Simulation summary

WC predicts that ordered Mg0.5Cd1.5SnO4 (Pm) (remark: doubtful: it includes the strain energy of another functional's geometry) has an excess enthalpy over a mechanical mixture of Pbam Cd2SnO4 and Pbam Mg2SnO4 of 10.82 meV atom⁻¹.